Calculated properties

According to DFT-HSE06, InAl2BN4 in Pm has a calculated Eg of 3.40 eV.
According to mBJ, Sc4SiO8 in C2/m, no. 12 (at 1.5 GPa) has an orientationally averaged effective hole mass (harmonic average) of 2.598 m₀.